crystal	space group	theory	calculated Eg [eV]
Ca3Sn2O7	Cmc21	HSE06	4.45
AlS	P63/mmc	HSE06	2.10